Rh2InSi (space group P4/mmm, no. 123), face: (0 0 1), rich: In by r2SCAN+rVV10 → E_surf of the energetically preferred (001) termination in the In-rich limit 1.19 J m⁻², (001) work function (most stable termination, In-rich limit) 4.56 eV